Computed values

HSE06 on r²SCAN geometries predicts that the O atom (of those within 4 Å) whose 1s level changes most at an O vacancy holding one H (charge +1) in amorphous GaZnO_x (Ga/Zn = 1/1) (remark: such values missed their lab check; a learned potential made the glass; some sites include a lasting rearrangement of the glass) has a size of the quadrupole coupling C_Q of ¹⁷O (mean over 24 sites) of 4.63 MHz, a size of the quadrupole coupling C_Q of ¹⁷O (lowest of 24 sites) of 1.90 MHz, a size of the quadrupole coupling C_Q of ¹⁷O (highest of 24 sites) of 6.38 MHz, a scatter (1σ) of the size of the quadrupole coupling C_Q of ¹⁷O (over 24 sites) of 1.52 MHz, a size of the quadrupole coupling C_Q of ¹⁷O (mean over the 9 sites where it's bonded to 2 Ga and 1 Zn) of 5.69 MHz and a size of the quadrupole coupling C_Q of ¹⁷O (mean over the 6 sites where it's bonded to 2 Ga and 2 Zn) of 2.34 MHz.